Simulation summary

- orthorhombic Ca1 Cl5 Cu1 K2 in Cmc2₁: r²SCAN+rVV10 conduction-band effective mass along a 0.32 m₀, c-axis electron effective mass 0.48 m₀, m_e* along b 0.64 m₀
- trigonal H1 Na1 P1 Rb1 in P3m1: r²SCAN with spin–orbit coupling spin-splitting energy ΔE (VB) 0.00 meV, conduction band spin-splitting energy 0.00 meV
- orthorhombic B4 Pu1 W1 in Pbam: r2SCAN avg. Bader charge (Pu) 1.49 e, avg. Bader charge (W) 0.85 e, avg. Bader charge (B) -0.59 e
- tetragonal Ru4 Sn6 Y1 in I4̄2m: r2SCAN ε_2^inter(3 eV) 18, ε_2^inter(5 eV) 12
- rhombohedral Al2 Cl8 Cs1 Na1 in R3̄: r²SCAN+rVV10 shifted to the HSE06 gap energy at which direct absorption first reaches 1 per micrometre 7.22 eV, computed E_onset − E_g 0.21 eV, energy at which direct absorption first reaches 10 per micrometre 7.89 eV, linear absorption coefficient (direct transitions, 589 nm) 0.00 per μm, maximum theoretical PV efficiency for a 0.5-micrometer-thick absorber (direct absorption only) 0.0 %
- tetragonal Al2 Ru3 Ta1 in P4/mmm: r2SCAN C_abs/V of a small sphere in water (400–700 nm) 8.6 μm²/μm³, C_abs/V of a small sphere in water (700–1350 nm) 6.9 μm²/μm³
- tetragonal Fe4 Ga1 Ir1 in P4/mmm: r2SCAN mean atoms-in-molecules (AIM) basin volume for Fe 11.2 Å3, mean atoms-in-molecules (AIM) basin volume for Ir 18.1 Å3, mean atoms-in-molecules (AIM) basin volume for Ga 12.8 Å3
- orthorhombic Fe1 Nb1 V1 in Imma: r2SCAN perceptual lightness L* 83, CIE a* -3, b* (CIELAB color) 4, C* (CIELAB color) 5
- tetragonal Hf1 Ir4 Sc3 in I4/mmm: r2SCAN (remark: elastically unstable) single-crystal elastic constant C11 307 GPa, single-crystal elastic constant C12 127 GPa, single-crystal elastic constant C13 132 GPa, single-crystal elastic constant C33 294 GPa, single-crystal elastic constant C44 82.5 GPa, single-crystal elastic constant C66 -60.1 GPa
- triclinic C₁₄H₁₃NO₂ in P1̄: r²SCAN+rVV10 formation energy relative to the convex hull 152 meV per atom, cohesive energy of the solid 5.14 eV atom⁻¹, ρ 1.37 g/cc
- ScZrPTe in R3m: r2SCAN EFG V_zz (Sc) 0.45 ×10²¹ V/m², asymmetry parameter of the electric field gradient at Sc 0.00, magnitude of C_Q(Sc) 2.41 MHz, highest NQR transition frequency for Sc 0.517 MHz, EFG V_zz (Zr) 0.58 ×10²¹ V/m², asymmetry parameter of the electric field gradient at Zr 0.00
- rhombohedral Au1 Ir2 Si4 in R3̄m: r2SCAN plasma frequency ω_p 6.14 eV, square root of the mean-square Fermi velocity 8.20 ×10⁵ m/s, interconnect figure of merit ρλ 11.2 ×10⁻¹⁶ Ω m², plasma frequency along the direction where it is lowest 3.87 eV, plasma frequency along the direction where it is highest 7.00 eV, ρλ product along the best axis 8.80 ×10⁻¹⁶ Ω m²